Simulation summary

At the r2SCAN level, Be on Ga's site next to F on O's site in β-Ga2O3 (space group C2/m) (charge +1, at a 4-fold site of Ga and a 3-fold site of O, C1 symmetry) shows a mean separation of the defect's beryllium atom from 2 neighbouring oxygen atoms of 1.611 Å, a F–Be bond length at the defect of 1.843 Å and a net spin magnetic moment of 1 Bohr magnetons.
At the DD-r2SCAN level, a complex of Ti incorporated on the Al sublattice and the H interstitial (Ti<sub>Al</sub>–H<sub>i</sub>) in aluminum nitride (AlN) (N↑ − N↓ equivalent to 0 μB at q = +2 and 1 μB at q = +1, higher-lying local minimum at q = +2) (remark: one charge is never the lowest (negative U); the pair isn't bound at some charges) shows a (+2/+1) level relative to the valence band maximum of 2.87 eV and a (+2/+1) level's depth below the conduction band minimum of 3.77 eV.
According to HISS, the F_O defect in a-In-Ga-Zn-O with a cation ratio of In:Ga:Zn = 2:1:1 (O site, d(O–Ga) = 1.86, 1.90 Å and d(O–In) = 2.05 Å in the pristine structure, E<sub>F</sub> = E<sub>CBM</sub>, chemical potentials from ½F<sub>2</sub> and ½O<sub>2</sub>) (remark: a learned potential made the glass; not checked against measurements; one site in one model; includes a lasting rearrangement of the glass) has a defect formation energy E^f[X^q] for q = +1 of -0.68 eV.
According to HSE06, a Ga atom (bonded to 3 N at 1.86 to 1.87 Å; 2.4 Å from the defect's centre; 3.4 Å into the Al0.25Ga0.75N from the interface at the N face (000-1) of GaN) at an N vacancy (charge +3; 4.1 Å into the Al0.25Ga0.75N from the interface at the N face (000-1) of GaN) in a stack of fully strained Al<sub>0.25</sub>Ga<sub>0.75</sub>N epilayer on GaN(0001) (remark: one small model of the interface; the alloy is an ordered stand-in) has a ground-state intrinsic atomic orbital (IAO) charge on the gallium atom of 0.89 e.
According to LAK ΔSCF on r2SCAN geometries, a Zn atom (with a share of the trapped electrons; neighbours O at 1.99, 2.03 and 2.10 Å; nearest metal Zn at 2.64 Å; 2.45 Å from the defect) at interstitial H (charge -1; as a hydroxyl; nearest metals Zn at 2.4 Å, Zn at 2.6 Å, Zn at 2.6 Å, Zn at 2.6 Å and Zn at 2.7 Å) in a-Ga-Zn-O (cation ratio Ga:Zn = 1:2) (remark: not checked against measurements; a learned potential made the glass; metals trap two of the electrons, and in HSE06 such forms are almost never as stable as charge +1; includes a lasting rearrangement of the glass; without the cell's charged background, about 0.2 eV higher per unit of positive charge) has a zinc 2p core-level binding energy minus its mean value in the film without defects of 0.02 eV.
At the PBEsol on HSE06 geometries level, a complex of a C-on-Si antisite defect and Mg incorporated on the Si sublattice (CSi–MgSi) in 4H-silicon carbide (4H polytype, charge 0, spin 1, on the hexagonal site of Si and the quasi-cubic site of Si, about C1 symmetry, nucleus: Si with 4 C at 1.85 to 1.88 Å, 1.85 Å from the atom with the most spin) (remark: the ground state is unsure; the isotropic part lacks core polarization) shows a ²⁹Si a<sub>iso</sub> of 18.8 MHz and a ²⁹Si anisotropic HFCC A<sub>aniso</sub> (A∥ = A<sub>iso</sub> + 2A_aniso) of 0.21 MHz.
At the r2SCAN level, an unsupported 2.96-nm-thick nanosheet with (111) faces, made of tantalum metal (Ta) (space group Im-3m, No. 229) (31-layer slab at 300 K, current in the [10-1] direction) (remark: not checked against measurements; magnetic here, unlike the bulk, perhaps spuriously; functionals differ widely on its moments) shows a ballistic electrical conductance per unit transverse length of 29.1 G₀/nm, a Sharvin conductance per unit area of 0.761 ×10¹⁵ S/m², a conductance per unit cross section relative to bulk in the ballistic limit of 0.448, a conductivity ratio σ/σ<sub>bulk</sub> assuming equal, constant relaxation times of 0.239 and a percentage of ballistic conductance from the spin channel that dominates transport of 50 %.
According to r2SCAN+rVV10, wurtzite-structure AlN containing 8.33 at.% magnesium and 8.33 at.% titanium relative to total cations ((0001) film, in-plane biaxial strain +1%, a single quasi-random Al<sub>40</sub>Mg<sub>4</sub>Ti<sub>4</sub>N<sub>48</sub> configuration, best (lowest) unconstrained path found for reversing P in 48 f.u.) (remark: not checked against measurements) has an energy barrier to polarisation reversal, ΔE<sub>b</sub> of 76.5 meV per formula unit.